an O vacancy with added F near the interface of Al2O3 on As-terminated In0.5Ga0.5As(001) (1.0 Å into the amorphous Al2O3 from interface 1, the upper As-terminated (001) face of In0.5Ga0.5As against Al2O3) was studied in HISS (remark: one site in one model; shallow levels aren't counted), where its stable charge across the gap of In0.5Ga0.5As equals 1 e.